Within PBEsol, Hf substituting for Zr in Zr6InAl (space group Pm-3) (1 in 24) is found to have an electronic density of states near the Fermi level (within about 0.4 eV) of 1.103 states/eV per atom.